Q: What does r2SCAN+rVV10 give for Li2FeN2 [Ibam, #72] (no spin)?
A: The theoretical density is 3.43 g/cm^3, the cohesive energy is 3.91 eV atom⁻¹ and the electronic density of states at the Fermi level N(EF) is 0.611 per eV per atom.

Q: What does r2SCAN+rVV10 give for TaS2Cl2 [C2/m, #12]?
A: The theoretical density is 4.88 g/cm^3, the E_hull (compound itself excluded from the hull) is 25 meV atom⁻¹ and the cohesive energy is 4.66 eV atom⁻¹.

Q: What does PBE give for Mg2(BH4)3H [R32, #155]?
A: The theoretical density is 0.55 g/cm^3, the E_hull (compound itself excluded from the hull) is 9 meV atom⁻¹ and the cohesive energy is 3.06 eV atom⁻¹.

Q: What does r2SCAN+rVV10 give for Pb2SeCl2 [P-3m1, #164]?
A: The theoretical density is 6.38 g/cm^3, the E_hull (compound itself excluded from the hull) is 62 meV atom⁻¹ and the cohesive energy is 3.39 eV atom⁻¹.